revTPSS predicts that Ca2RuRhGe2 [P-4m2] (on the lattice of Sr2RuRhGe2) has an electronic DOS in a window of about ±0.2 eV centered on the Fermi energy of 0.586 states/eV per atom.